DFT results

| compound | symmetry | system | method | result |
|---|---|---|---|---|
| AsK4PZn | R3m, No. 160 | +1.5% uniaxial strain along [11-20] | MACE-MPA-0 (machine-learned potential) | volume 36 Å³ per atom |
| PdCo2Ni | P4/mmm | - | DFT-PBEsol | density 10.17 g/cm³; mean distance to the nearest neighbour 2.477 Å; lattice constant a 2.540 Å; lattice constant c 7.158 Å; mean distance from the Pd site to its 12 nearest neighbours 2.591 Å |